First-principles data

MACE-MPA-0 (machine-learned potential) predicts that Mo2V2S4TeSe3 (space group Pm, monoclinic) (remark: doubtful: it includes the strain energy of another functional's geometry) has an energy of mixing from VMoS2Te2 and VMoS2Se2 in the R3m structure of 2.523 meV/atom.